| Compound | Symmetry | Theory | Computed smallest direct gap [eV] |
|---|---|---|---|
| trigonal In5GaP6 | P31m, #157 | HSE06@PBE | 1.243 |